formula; system; functional; remark; E_ads − E_ads(clean surface), positive if weaker [eV]
CH3CHOH adsorbed on Ru(0001) precovered with 1.3 cod per nm²; 1.59 nm² cell, cod: 1,5-cyclooctadiene; optB88-vdW//rev-vdW-DF2; "the same calculation in rev-vdW-DF2 missed its lab check on clean surfaces; the clean surface's cell may differ in width"; 0.12